Calculated properties

crystal; symmetry; system; functional; remark; result
gas-phase reaction ScCl3 → ScCl2 + Cl; -; -; r²SCAN+rVV10//PBE0-D3(BJ); not checked against measurements; reaction enthalpy at 298 K 502.3 kJ mol⁻¹
indium gallium zinc oxide; R3m; Na_Zn; r²SCAN with HSE06 band edges + a polaron self-interaction correction; this method missed its lab check on levels; "zero-phonon line (ZPL) for electron capture at q = 0 2.15 eV; Franck–Condon shift for electron capture at charge 0 0.62 eV; avg. phonon energy (e⁻ capture at q = 0) 55 meV; lower-bound estimate of the Huang–Rhys parameter S for electron trapping in charge state 0 11.4; classical NMP barrier (e⁻ capture, initial charge state 0) 0.93 eV; free-to-bound emission linewidth at room temperature (electron capture in charge state 0) 0.49 eV"
dissociation of adsorbed AlClI into AlCl* and I* on Al-terminated Al3Ti(110); -; -; r²SCAN+rVV10//rev-vdW-DF2; this method puts whole depositions too far uphill; reaction energy with each species adsorbed separately 0.24 eV
SiBr4 on an isolated monolayer of MoS2; -; intact molecule, surface coverage 0.72 nm^-2; r²SCAN+rVV10; -; "Q_Bader(adsorbate), net 0.01 e; vacuum level shift upon adsorption -0.07 eV"
4H-silicon carbide; -; nearest-neighbor F_i–F_C pair, 4H polytype, charge +1, spin 1/2, on the quasi-cubic site of C, about C1 symmetry, nucleus: C with 4 Si at 1.88 to 1.89 Å, 6.52 Å from the atom with the most spin; HSE06; probably depends on the cell's size; "¹³C isotropic hyperfine parameter a_iso 17.3 MHz; dipolar ¹³C hyperfine coupling constant T (A∥ = a_iso + 2T) 0.76 MHz; spin density integrated over the atom's Voronoi cell 0.010 electrons; integrated s spin density inside the atomic PAW sphere 0.002 electrons; p-orbital spin population in the atom's PAW sphere 0.004 electrons"
hydroxylated (-111) face of monoclinic-phase HfO2 bearing 2.3 terminal and 2.3 bridging OH groups per square nanometer; -; reacted SiCl2 (split into ClSi (on Hf and O) and Cl (on Hf)), at a coverage of 0.76/nm²; r²SCAN on r²SCAN+rVV10 geometries; other products may be lower; adsorbate-induced vacuum level shift relative to the adsorbate-free surface 0.32 eV
the reaction Rh(cod)(Cp)* → Rh(cyclo[CH2CH2CHCHCH2CHCHCH])(Cp)* + H* on Rh(111) precovered with 5.1 O per nm²; -; 1.57 nm² cell, cod: 1,5-cyclooctadiene; r²SCAN+rVV10//rev-vdW-DF2; "the same calculation in rev-vdW-DF2 missed its lab check on clean surfaces' barriers; the slab's lower magnetic state isn't used"; "activation energy (E_a) relative to the adsorbed reactant state 0.84 eV; transition-state energy relative to that on the clean surface, both referenced to the gas phase 0.01 eV"
AlMe2Cl adsorbed on diamond(111), with one H on each top C atom; -; intact molecule, surface coverage 1.14 nm^-2; r²SCAN+rVV10; "not checked against measurements; counts from the monomer, though the vapour can be largely dimers"; E_ad (negative values indicate attraction to the surface) -0.46 eV
amorphous Ga-Zn mixed oxide with a molar Ga-to-Zn ratio of 1:2; -; "Ga atom (bonded to 4 O; 3.12 Å from the defect) at an O vacancy (charge +2; the missing O was bonded to 1 Ga and 2 Zn; nearest metals Zn at 2.5 Å, Zn at 2.5 Å, Ga at 2.9 Å, Ga at 3.1 Å and Ga at 3.4 Å)"; r²SCAN; "such values missed their lab check; a learned potential made the glass; includes a lasting rearrangement of the glass"; "nuclear quadrupole coupling constant C_Q of ⁷¹Ga 24.5 MHz; EFG asymmetry parameter η 0.69"
otherwise H-terminated Si(001)-(2×1); -; "reaction PH2* + H* → PH* + H2(g) (elimination from an adsorbed fragment; the group's H leaves with the other site's H) at the two atoms of one dimer (Ge-PH2 and Ge-H), 2.36 nm² surface cell"; transition-state theory on rev-vdW-DF2//r²SCAN+rVV10; "not checked against measurements; a spin crossing wasn't calculated; its electronic state is in doubt"; "log10 of the rate constant in s⁻¹ at 400 °C 0.4; log10 of the rate constant in s⁻¹ at 600 °C 3.6; log10 of the rate constant in s⁻¹ at 800 °C 5.6; log10 of the rate constant in s⁻¹ at 1000 °C 7.0"
intermediate in the gas-phase ligand metathesis AlF3 + BH3 → AlHF2 + BH2F; -; in the singlet state, with the new bonds and those yet to be cleaved; PBE0-D3(BJ)//ωB97X-D3(BJ); not checked against measurements; H_rel (298 K, separated reactants as zero) -94.9 kJ mol⁻¹
Cu at a Si site of the [001] Σ5 (310) symmetric tilt grain boundary in C1 (CaF2-type) NiSi2; -; area per solute atom of 0.92 nm²; r²SCAN; not checked against measurements; solute segregation energy to the energetically preferred site from a substitutional site in bulk NiSi2 (negative if bound) 0.40 eV
dissociative electron ionisation of an isolated ReOF molecule giving neutral ReF, O⁺ and 2 outgoing electrons; -; -; r²SCAN-D4//ωB97X-D3(BJ); "not checked against measurements; a ground state's spin is unsure"; reaction threshold energy from thermochemistry at 0 K 20.84 eV
H/Si(100)-(2×1) at one H per dimer atom; -; reaction Si-H* + HfCp2Me2 → Si-Me* + HfH(C5H5)2Me (HfCp2Me2 = bis(cyclopentadienyl)dimethylhafnium), 1.18 nm² periodic slab, gas held at 10 Pa; transition-state theory on ωB97M-V//r²SCAN+rVV10; "r2SCAN+rVV10 missed its lab check on sticking probabilities; with estimated vibrations"; "log10 of net reaction events per site per second at 150 °C, disregarding competing reactions -10.3; log10 of net reaction events per site per second at 250 °C, disregarding competing reactions -8.9; log10 of net reaction events per site per second at 350 °C, disregarding competing reactions -7.9; log10 of net reaction events per site per second at 450 °C, disregarding competing reactions -7.1"
gas-phase reaction AlH2(SMe) → AlH + MeSH; -; -; transition-state theory on ωB97M-V//PBE0-D3(BJ); "not checked against measurements; the program warned about an electronic state"; "base-10 logarithm of the high-pressure limiting rate constant (in s⁻¹) at 200 °C -16.5; base-10 logarithm of the high-pressure limiting rate constant (in s⁻¹) at 300 °C -11.2; base-10 logarithm of the high-pressure limiting rate constant (in s⁻¹) at 400 °C -7.5"
silanol-terminated SiO2 (α-cristobalite, (101) face) with 4.9 single ≡Si–OH sites per nm²; -; "C atom (in C6H20GeHfN3O3; bonded to 3 H and N; one of 6 alike) of the adsorbed product of the step Ge-O-H* + Hf(NMe2)4 → Ge-O-Hf(NMe2)3* + HNMe2 (earlier: GeCl4 binds at O-H and loses Cl as HCl, then H2O replaces the grafted group's Cl with OH, releasing HCl (three times)), at a coverage of 0.61/nm²"; PBEsol ΔSCF on r²SCAN+rVV10 geometries; "its lab check passed, but had no case like this; the product may have lower forms"; C 1s binding energy (referenced to the vacuum level of the adsorbate-free surface, calibrated to one measured line) 290.57 eV
bare W(110) slab; -; RuO4 adsorbed, 1.13 nm² periodic slab, gas held at 10 Pa; transition-state theory on optB88-vdW//r²SCAN+rVV10; "not checked against measurements; a lower, reacted state exists"; common logarithm of the fraction of sites occupied by the intact molecule at equilibrium at 250 °C, disregarding reactions 0.0
rock-salt tin arsenide; Fm-3m; (001) single crystal, in-plane transport perpendicular to [110], fully diffuse surface scattering (p = 0); r²SCAN + a Boltzmann size-effect model; "not checked against measurements; its bulk resistivity comes from a calculation that missed its lab check; the phonons aren't converged"; "thin-film resistivity at 295 K and 5 nm thickness 14.1 uOhm cm; thin-film resistivity at 295 K and 10 nm thickness 11.8 uOhm cm; thin-film resistivity at 295 K and 20 nm thickness 10.6 uOhm cm"
cobalt monosilicide; P2_13; C at a vacancy trap on the Co sublattice; r²SCAN; not checked against measurements; "log₁₀(N_vac/N_host) for a trapped C fraction of 0.5 at T = 100 °C -10.3; log₁₀(N_vac/N_host) for a trapped C fraction of 0.5 at T = 400 °C -5.9; log₁₀(N_vac/N_host) for a trapped C fraction of 0.5 at T = 800 °C -3.9"
4-layer stack of InSe in AbbA BccB AbbA BccB stacking; -; sites labeled bottom to top, uppercase for anions, carriers induced equally by top and bottom gates, Fermi-Dirac occupations at 300 K, frozen geometry; rev-vdW-DF2 with spin-orbit coupling; not checked against measurements; "carrier density in layer 1 from the bottom normalized to the total of 0.3×10¹³ electrons/cm² 0.23; carrier density in layer 2 from the bottom normalized to the total of 0.3×10¹³ electrons/cm² 0.28; carrier density in layer 3 from the bottom normalized to the total of 0.3×10¹³ electrons/cm² 0.26; carrier density in layer 4 from the bottom normalized to the total of 0.3×10¹³ electrons/cm² 0.23; carrier density in layer 1 from the bottom normalized to the total of 1×10¹³ electrons/cm² 0.23; carrier density in layer 2 from the bottom normalized to the total of 1×10¹³ electrons/cm² 0.28"
the gas-phase ligand exchange SiBr4 + SiH3N(CH3)2 → SiBr3N(CH3)2 + SiH3Br; -; -; r²SCAN-D4//ωB97X-D3(BJ); not checked against measurements; enthalpy of reaction at 298 K -34.2 kJ mol⁻¹
SiH3(NMe2) adsorbed on bare θ-TaN(0001), ending in Ta; -; intact molecule, surface coverage 1.12 nm^-2; r²SCAN+rVV10; "the surface is metastable, as it has a lower form; at best metastable, as a reacted form is lower in r2SCAN+rVV10"; "surface distortion energy 0.16 eV; molecular deformation energy on adsorption 2.13 eV; interaction energy between the deformed adsorbate and the deformed surface -6.25 eV; E_ads,nl (nonlocal dispersion part of the adsorption energy) -0.56 eV"
the aqueous equilibrium [In(C2HO4)(H2O)6]²⁺ ⇌ [In(C2O4)(H2O)4]⁺ + 2 H2O + H⁺; -; ligand, in any protonation state: oxalate; PBE0-D3(BJ)/SMD//B3LYP-D4 with 12 explicit outer waters; "the same calculation in ωB97M-V/SMD missed its lab check; the method's mean absolute error on like measurements is 2.2 log units"; pKa value at 25 °C -10.3
oxygen interstitial (O_i) in amorphous Ga-Zn oxide with Ga:Zn = 2:1; -; O_a–O_b peroxo species when q = 0, r(O_a–Ga) = 1.94, 1.96 Å, r(O_b–Ga) = 1.89 Å, r(O_b–Zn) = 2.33 Å; r²SCAN; "a learned potential made the glass; not checked against measurements, and a related check on crystals missed; a single hole may be bound too weakly; one site in one model; the holes would rather be in the valence band"; "(0/−1) charge transition level below the CBM 1.77 eV; (0/−1) charge transition level above the VBM -0.12 eV"